1. amorphous InGaZnO4, O atom (bonded to 1 In, 2 Ga and 1 Zn at 1.85 to 2.40 Å), defect-free, quenched sample 1: HSE06 on r²SCAN geometries (remark: such values missed their lab check; a learned potential made the glass) ¹⁷O NMR quadrupolar coupling parameter C_Q 4.11 MHz